First-principles data

- Hf₄In₂CO (P-3m1), cell parameters taken from Ti₄In₂CO: DFT (PBEsol) theoretical energy band gap 0.0 eV
- ilmenite-type NaMnCl₃, (11-20) in-plane biaxial strain of -3%: hybrid DFT (HSE06) theoretical energy band gap 5.2 eV
- RbO2Cl (C2/c): DD-r2SCANH theoretical energy band gap 7.7 eV
- AlB₂P₂As (Imm2), P = 2.5 GPa: hybrid DFT (HSE06) theoretical energy band gap 0.9 eV
- Cu₆SnWSe₄S₄ (Imm2), (010) in-plane biaxial strain of +1.6%: hybrid DFT (HSE06) theoretical energy band gap 1.3 eV
- Cs₂HOCl (P2₁/m): DFT (r2SCAN) theoretical energy band gap 4.2 eV
- V₄Nb (R-3m), P = 12 GPa: rev-vdW-DF2 theoretical energy band gap 0.0 eV
- WRu₂Co (P4/mmm): TM theoretical energy band gap 0.0 eV
- ScSbNi2O6 (R3), -0.5% biaxial strain in the (11-20) plane: EV93 (remark: not the ground state) theoretical energy band gap 1.3 eV
- KNaLiVS4 (I-4): hybrid DFT (HSE06) theoretical energy band gap 2.4 eV
- Sn₂Si₂Ge₃C (Cmm2): PBEsol+D3 theoretical energy band gap 0.0 eV
- LaScSbTe (R3m): hybrid DFT (HSE06) theoretical energy band gap 0.0 eV
- Sc4InAlN6 (Amm2): WC theoretical energy band gap 0.6 eV
- Zr₃PdCu₂Al₃ (P-62m): HSE12s+SOC theoretical energy band gap 0.0 eV
- HgAsOSe (C2): DFT (r2SCAN) (remark: doubtful: it relaxed to a cell whose proportions differ from the given one's by over 8%) theoretical energy band gap 1.8 eV
- Ca₃PtO₄ (I4/mmm): SOGGA11 theoretical energy band gap 1.8 eV
- Ca₂Pd₂Cd (Immm): HISS theoretical energy band gap 0.0 eV
- ZrSn2C3 (Imm2): DFT (PBEsol) theoretical energy band gap 1.1 eV
- Sc2S2BrI (Pmm2): r2SCAN0 theoretical energy band gap 3.7 eV
- alpha-BeO, -2.25% uniaxial deformation along [0001], cell otherwise fixed: LDA (VWN) theoretical energy band gap 7.7 eV [experiment: unstrained BeO (P63mc): band gap 10.6 eV]
- TiPtSi (F-43m): DD-r2SCANH theoretical energy band gap 1.4 eV
- BaBSe₃ (P1), cell parameters taken from BaBS₃: AM05 theoretical energy band gap 1.0 eV
- Sr2TiNbO6 (I4/m), +2% uniaxial strain along [110]: hybrid DFT (HSE06) theoretical energy band gap 0.0 eV
- Hf2ZrTiO8 (Cmmm): hybrid DFT (HSE06) theoretical energy band gap 4.3 eV